Relaxed structures from a DFT study of interstitial O near the interface of amorphous Al2O3 on amorphous InGa3Zn2O8

They can include metastable forms and reference structures, such as a clean host or a free molecule. Learned potentials proposed many of the starting structures, and made any amorphous part.

A periodic cell (Al104Ga60In20O317Zn40, charge -2), relaxed in HSE06:
541
Lattice="11 11 0 -11 11 0 0 0 25.3497" pbc="T T T"
Ga -2.634 3.953 0.221
O -3.143 9.362 0.216
O 7.863 9.371 0.208
Ga -2.623 14.974 0.218
O 0.266 9.899 0.267
O 0.274 20.906 0.268
In 2.524 3.886 0.38
In 2.522 14.91 0.399
O -5.405 7.193 0.682
O 5.607 7.179 0.689
Zn -3.469 11.309 0.711
Zn 7.543 11.322 0.707
Zn -7.416 11.678 0.675
Zn 3.582 11.696 0.67
Ga -1.432 9.089 0.928
Ga -5.473 16.231 0.936
Ga -1.426 20.095 0.922
Ga 3.411 7.321 0.973
Ga 5.534 16.254 0.962
Ga 3.436 18.345 0.992
O -2.085 5.517 1.138
O 3.669 5.457 1.094
O -2.053 16.521 1.143
O 3.675 16.474 1.121
O 1.491 7.713 1.174
O -5.242 14.18 1.179
O 5.771 14.208 1.198
O 1.508 18.73 1.178
In -0.047 6.191 1.253
In -0.02 17.206 1.252
O -2.008 2.882 1.588
O -2.022 13.886 1.582
Zn -0.077 13.884 1.649
O 0.317 0.991 1.741
Zn -0.061 2.882 1.663
O 3.259 10.132 1.729
O 0.314 11.994 1.721
O -8.056 13.305 1.665
O 2.954 13.315 1.663
O -7.741 10.131 1.758
Zn -9.59 9.723 1.901
Zn 1.418 9.704 1.885
O -2.048 10.55 2.138
O 8.966 10.561 2.122
O -4.753 11.356 2.183
O 6.27 11.382 2.181
O -1.151 7.81 2.329
O 0.744 15.483 2.327
O -1.136 18.821 2.324
O 0.7 4.497 2.368
Ga -4.985 13.105 2.608
Ga 6.047 13.125 2.622
O 3.908 7.817 2.717
O -5.039 5.555 2.801
Zn -2.739 6.423 2.771
O -7.09 7.827 2.762
O -5.037 16.509 2.765
Zn -2.703 17.436 2.777
O 7.222 8.024 3.041
O -3.787 8.018 3.119
Ga -0.738 11.398 3.131
Ga 10.249 11.403 3.159
Zn -2.274 3.675 3.295
Ga 5.596 7.295 3.272
Zn -2.333 14.687 3.273
Ga -5.422 7.324 3.386
Ga 3.826 9.896 3.44
Ga 2.818 13.039 3.449
Ga -7.196 9.892 3.481
In -3.765 10.026 3.483
In 7.267 10.026 3.459
Ga -8.199 13.033 3.454
O 0.353 9.857 3.584
O 0.349 20.865 3.598
O -6.374 13.544 3.848
O 0.908 6.747 3.911
O -3.725 13.451 3.894
O 7.293 13.485 3.912
O 4.64 13.564 3.854
Zn -6.254 15.594 3.909
Zn 4.747 15.597 3.906
O 0.908 17.739 3.861
Ga -0.322 8.106 3.967
Ga -0.312 19.11 3.968
Ga 1.237 4.83 4.104
O -8.178 11.374 4.143
O 2.847 11.376 4.118
Ga 1.253 15.822 4.067
O -1.018 1.875 4.293
O -2.331 5.264 4.302
Zn 2.777 7.157 4.267
O 5.402 9.767 4.349
O -1.02 12.848 4.274
O -2.363 16.252 4.304
Zn 2.754 18.157 4.294
O -5.629 9.746 4.407
O 1.756 2.979 4.577
O 3.074 5.243 4.649
O 1.765 13.974 4.572
O 3.076 16.24 4.652
O -2.412 10.682 4.939
O 8.612 10.707 4.908
O -8.112 8.937 5.02
O 2.949 8.937 4.974
O 5.127 7.224 5.088
Zn 1.593 10.351 5.116
O -5.929 7.245 5.192
Zn -9.447 10.396 5.167
Ga -2.741 12.523 5.188
Ga 8.261 12.547 5.224
O -1.001 8.065 5.64
Ga -5.598 13.455 5.579
Ga 5.406 13.476 5.587
O -5.165 15.251 5.606
O 5.854 15.279 5.623
O -1.019 19.038 5.627
O 0.486 4.69 5.841
O 0.489 15.705 5.785
Zn -0.356 2.903 5.942
Ga 4.63 8.857 5.933
Zn -0.387 13.957 5.89
Ga -6.496 8.855 6.028
O 6.576 12.165 6.047
O -4.428 12.139 6.051
In -3.239 4.994 6.2
In -3.287 15.986 6.21
Zn 4.705 5.919 6.387
Zn 4.744 16.861 6.432
O -2.317 2.916 6.491
O -2.312 13.843 6.471
In 2.385 14.874 6.54
In 2.385 3.819 6.556
Zn -0.291 6.349 6.566
Zn -0.316 17.332 6.553
In -1.945 9.599 6.711
In 9.052 9.61 6.706
O 0.564 10.325 6.69
O 0.491 21.31 6.704
O -7.002 13.425 6.764
O 4.002 13.469 6.777
O 4.503 10.456 6.946
O -6.542 10.442 7.024
O 6.997 9.178 7.131
O -3.953 9.21 7.259
Ga -4.775 10.836 7.342
O -1.886 5.823 7.44
Ga 6.287 10.851 7.352
O -1.819 16.613 7.419
O 1.262 18.051 7.449
O 0.935 2.436 7.465
O 1.256 7.086 7.488
O 0.886 13.526 7.46
O -4.763 17.048 7.586
O 3.567 5.097 7.711
O -4.755 6.044 7.661
O 4.158 8.024 7.674
O 3.549 16.122 7.744
Ga 0.708 19.72 7.74
O -6.87 8.083 7.843
Ga 0.806 8.782 7.779
Zn 1.43 11.657 7.765
O 8.769 11.358 7.95
Zn -9.585 11.522 7.966
O -2.126 11.306 8.063
O -0.931 8.921 8.496
Ga -6.615 12.886 8.484
Ga 4.425 12.9 8.49
In -2.983 13.24 8.475
In 7.997 13.259 8.532
O -1.003 19.822 8.464
Ga 3.787 9.764 8.574
Zn 2.835 6.72 8.684
O 6.09 12.134 8.695
O -4.896 12.161 8.676
Zn 2.794 17.736 8.705
In -4.899 7.854 8.804
In 6.146 7.861 8.77
O -9.097 9.518 8.85
Ga -7.242 9.86 8.779
O 1.99 9.518 8.918
O 3.079 11.752 8.853
O -3.947 14.999 8.941
Ga -5.612 15.855 8.88
O -7.872 11.707 8.984
Ga 5.418 15.854 8.957
O -3.903 4.044 9.068
Ga 0.356 2.71 9.244
Zn -2.217 5.149 9.192
Ga 0.311 13.8 9.24
Zn -2.367 16.288 9.212
O -1.33 3.326 9.476
O -1.414 14.265 9.547
O 5.284 9.6 9.621
O -6.537 14.32 9.623
O 4.442 14.327 9.643
O 0.114 0.848 9.675
O -5.597 9.698 9.694
O 0.239 11.919 9.705
O 1.593 3.969 9.829
Ga -1.399 10.945 9.761
Ga 9.324 10.892 9.752
O -3.318 17.982 9.84
O 4.784 6.313 9.923
Ga -1.552 7.961 9.93
O 1.551 15.022 9.853
O -6.138 6.306 9.997
O -3.274 7.406 9.998
Ga -1.816 19.136 10.026
O 8.012 9.632 10.166
O -1.016 6.278 10.394
Zn 1.915 11.075 10.352
Zn -9.851 10.355 10.505
Zn -4.699 11.23 10.542
O 8.2 12.243 10.512
O -1.066 17.44 10.527
O 2.014 6.952 10.596
Zn 6.471 10.89 10.595
O -2.784 11.992 10.558
O 2.089 17.901 10.667
Ga 3.084 3.41 10.824
Ga 3.034 14.414 10.822
O -1.195 9.504 11.009
In 0.69 5.432 11.132
O -0.6 20.557 11.08
In 0.606 16.496 11.159
O -8.193 9.763 11.274
O 2.905 9.83 11.369
O 2.455 12.8 11.533
O -8.506 12.889 11.626
In -1.836 2.635 11.656
Zn -3.096 6.318 11.733
In -1.863 13.565 11.662
Ga 4.545 6.375 11.75
Zn -3.018 17.273 11.751
Ga 4.509 17.331 11.8
Ga 2.204 8.269 11.883
O -0.008 3.573 11.982
O 3.63 4.713 12.035
O 5.424 11.896 12.031
O -5.662 12.003 12.04
O -0.044 14.563 11.973
Ga 2.244 19.204 11.994
O 3.598 15.664 12.065
O -2.753 4.471 12.193
Zn -7.442 11.261 12.227
O -2.792 15.396 12.186
O -4.858 6.873 12.446
O 6.181 6.902 12.403
Zn 3.735 11.148 12.489
Ga 1.117 1.6 12.834
Ga 1.132 12.553 12.844
Ga -0.969 20.119 12.85
O -0.673 1.172 12.873
O 3.557 7.478 12.931
Ga -1.111 9.101 12.854
O -0.657 12.111 12.858
O -2.4 18.915 12.876
O -7.414 7.442 13.015
O -2.451 7.832 12.989
O 0.664 8.336 13.024
O 0.757 19.3 13.164
O 0.62 5.662 13.273
O 0.594 16.637 13.316
Ga -4.812 12.807 13.41
Ga 6.228 12.811 13.364
Ga 6.847 8.249 13.517
O -9.029 11.085 13.492
O 2.051 11.11 13.549
Ga -4.214 8.223 13.558
O -2.961 13.056 13.632
Al 0.067 4.072 13.694
O 8.055 13.113 13.655
O -4.988 14.62 13.731
O 6.014 14.624 13.664
Al 0.053 15.034 13.684
O -4.361 10.015 13.805
O 6.635 10.023 13.802
Zn -6.858 15.129 13.758
Zn 4.155 15.114 13.785
Al -3.161 4.057 13.856
Al -3.162 15.037 13.866
O 1.298 2.896 14.107
O 1.303 13.868 14.091
Al 0.74 7.054 14.282
O -1.244 10.02 14.444
O 9.774 10.034 14.437
Al 0.726 17.998 14.368
O -1.42 4.038 14.632
Ga -1.526 11.936 14.593
Ga 9.486 11.954 14.59
O -1.435 14.967 14.624
O -3.465 5.574 14.826
Al 3.802 7.489 14.762
O -3.442 16.587 14.802
Al -7.213 7.475 14.861
O 4.267 5.706 15.012
O 4.262 16.68 15.048
O -5.178 7.596 15.114
O 5.828 7.61 15.071
O -7.603 9.278 15.101
O 3.413 9.273 15.092
Al -8.95 10.474 15.111
O -5.438 12.334 15.139
O 5.562 12.343 15.104
O 2.156 6.775 15.237
Al 2.067 10.469 15.159
Al -4.471 10.825 15.331
Al 6.535 10.84 15.321
O 2.146 17.733 15.303
O -0.615 7.27 15.354
O -0.642 18.26 15.408
O 3.354 3.431 15.505
O 3.349 14.404 15.513
Al -5.074 5.776 15.648
Al -5.064 16.789 15.614
Al -2.177 6.474 15.741
Al -2.221 17.499 15.807
O -0.41 1.908 15.927
Al 1.496 2.515 15.861
Al 2.625 5.127 15.892
Al -0.995 8.986 15.942
O -2.88 11.348 15.934
O 8.124 11.368 15.925
O -0.408 12.882 15.922
Al 1.492 13.501 15.861
Al 2.627 16.089 15.914
Al -0.997 20.005 15.937
O 0.735 9.647 16.043
O -8.661 11.954 16.036
O 0.735 20.657 16.044
O -2.674 8.197 16.102
O 2.34 11.953 16.062
O -2.693 19.244 16.081
O 0.93 4.291 16.171
Al -6.141 13.694 16.158
Al 4.862 13.671 16.16
O 0.919 15.264 16.165
Al -1.101 3.565 16.416
Al -1.1 14.544 16.413
O -5.206 9.788 16.525
O 5.79 9.811 16.515
O -5.114 15.131 16.493
O 5.888 15.104 16.492
Al -4.35 8.202 16.746
Al 6.631 8.221 16.727
Al 4.131 9.347 16.724
Al -6.878 9.361 16.726
O -2.812 2.869 16.972
O -1.93 5.179 16.957
O -6.876 7.647 17.008
O 4.181 7.65 17.047
O -2.82 13.851 16.969
O -1.928 16.153 16.953
O -4.241 6.361 17.197
O -4.188 17.38 17.152
Al -3.596 4.412 17.375
Al -3.595 15.397 17.371
Al -2.922 12.192 17.49
Al 8.084 12.207 17.485
O 2.754 5.324 17.634
O -8.018 10.201 17.65
O 2.978 10.19 17.633
O -6.576 12.945 17.657
O 4.424 12.928 17.66
O 2.748 16.297 17.652
O 1.661 2.523 17.815
Al 1.229 9.614 17.774
O 1.656 13.515 17.826
Al 1.23 20.625 17.768
Al -8.204 12.024 17.91
Al 2.795 12.017 17.922
O -0.699 9.104 18.111
O -0.706 20.113 18.112
O -0.583 3.462 18.232
Al 1.279 4.354 18.208
Al 2.997 6.991 18.166
O 1.521 7.953 18.235
O -0.588 14.45 18.234
Al 1.272 15.338 18.226
Al 2.971 17.979 18.155
O 1.51 18.958 18.229
O -4.353 11.604 18.337
O 6.654 11.612 18.336
O -4.052 8.528 18.473
O 6.942 8.535 18.457
O -1.523 11.804 18.497
O 9.475 11.814 18.499
Al 0.043 1.803 18.55
O 0.225 5.741 18.575
O -10.005 11.195 18.602
O 1 11.185 18.606
Al 0.043 12.793 18.558
O 0.224 16.736 18.574
Al -3.642 6.827 18.943
Al -3.644 17.837 18.925
Al -0.139 18.438 18.942
Al -1.419 5.061 18.961
Al -0.135 7.433 18.953
Al -1.422 16.058 18.95
O -3.388 4.78 19.096
O -1.898 6.865 19.1
O -3.395 15.783 19.085
O -1.9 17.865 19.068
Al -5.751 12.546 19.207
Al 5.251 12.545 19.21
Al -1.425 10.235 19.346
Al 9.573 10.244 19.346
Al -4.514 10.054 19.394
Al 6.489 10.06 19.383
O -6.171 9.354 19.654
O 4.839 9.355 19.665
O -7.477 11.928 19.661
O 3.522 11.921 19.667
O 3.572 6.82 19.804
O 3.566 17.817 19.789
O 1.962 4.264 20.033
O 1.954 15.257 20.04
O -4.938 6.44 20.097
O 6.068 6.445 20.085
O -4.93 13.91 20.126
O 6.063 13.911 20.129
O -2.923 10.07 20.222
O 8.073 10.063 20.222
O 0.573 1.886 20.269
O 0.572 12.876 20.275
Al -9.919 11.143 20.485
Al 1.086 11.135 20.488
Al -4.755 15.702 20.515
Al 6.239 15.699 20.521
Al -5.994 7.832 20.643
O -8.799 9.741 20.593
O 2.209 9.736 20.597
O -5.163 11.463 20.626
O 5.838 11.465 20.627
O -1.115 4.704 20.687
O 0.301 7.49 20.673
Al 5.016 7.833 20.652
Al -7.125 10.464 20.671
Al 3.883 10.461 20.682
O -1.126 15.713 20.678
O 0.289 18.497 20.665
Al 3.03 5.486 20.794
O -0.456 10.306 20.782
Al 3.024 16.486 20.788
O -0.463 21.318 20.784
Al 1.404 3.057 21.214
Al 1.397 14.052 21.22
O 4.461 4.592 21.368
O 4.452 15.592 21.369
Al 0.153 5.824 21.533
Al 1.836 8.142 21.534
Al -4.326 12.823 21.475
Al 6.667 12.827 21.482
Al 0.144 16.831 21.522
Al 1.827 19.147 21.528
O -4.646 8.593 21.6
O 6.359 8.582 21.622
O 1.912 6.247 21.924
O -7.313 8.219 21.886
O 3.694 8.225 21.893
Al -3.29 9.573 21.886
Al 7.708 9.577 21.89
O 1.902 17.25 21.913
O -3.727 4.881 22.032
O -2.655 13.35 21.981
O 8.341 13.352 21.98
O -3.725 15.882 22.029
Al -2.041 4.223 22.145
Al -2.037 15.224 22.144
O -8.228 13.447 22.231
O 2.766 13.45 22.24
O -9.896 11.384 22.282
O 1.107 11.375 22.284
O 0.526 3.993 22.394
O 0.507 14.991 22.387
O -6.992 10.942 22.472
O 4.014 10.947 22.481
Al -0.278 10.166 22.595
Al -6.778 14.38 22.636
Al 4.214 14.388 22.646
Al -0.279 21.174 22.596
O -1.81 9.055 22.72
O -1.808 20.063 22.723
O -1.115 6.04 22.767
O -3.797 11.094 22.847
O -5.287 13.449 22.834
O 5.708 13.462 22.839
O -1.117 17.048 22.761
O 7.2 11.102 22.854
O 0.902 8.81 23.036
Al -8.429 11.829 23.036
Al 2.571 11.829 23.038
O 0.905 19.817 23.035
Al -4.353 5.772 23.437
O -5.919 6.401 23.398
O 5.086 6.402 23.408
Al -4.345 16.777 23.436
Al -1.67 7.473 23.546
Al -6.71 7.918 23.483
Al 4.296 7.921 23.49
Al -5.533 10.813 23.507
Al 5.469 10.819 23.524
Al -2.479 12.351 23.463
Al 8.524 12.364 23.466
Al -1.664 18.48 23.547
O -1.676 3.786 23.938
O -0.972 11.477 23.864
O 10.028 11.486 23.871
O -1.678 14.797 23.939
O -3.345 7.114 24.023
O -3.337 18.115 24.029
Al 0.088 3.978 24.061
O -5.538 9.154 24.129
O 5.46 9.157 24.147
Al 0.089 14.983 24.059
O -6.894 14.481 24.394
O 4.099 14.492 24.404
O 2.954 8.021 24.632
O 2.964 19.032 24.638
O -8.849 11.568 24.691
O 2.148 11.566 24.69
O -4.312 4.594 24.825
Al 1.116 8.386 24.781
Al -5.235 13.585 24.757
Al 5.761 13.61 24.766
O -4.303 15.592 24.823
Al 1.129 19.398 24.782
O -5.84 11.862 24.889
O 5.165 11.88 24.896
O -3.424 12.896 24.86
O 7.578 12.919 24.864
O 0.956 5.154 25.025
O -0.669 7.707 24.991
Al -4.351 8.196 25.045
O 0.964 16.164 25.01
O -0.658 18.715 24.989
O 0.565 2.602 25.063
Al 6.655 8.195 25.055
O 0.556 13.603 25.055
Al 0.438 0.76 25.221
Al 0.435 11.76 25.21
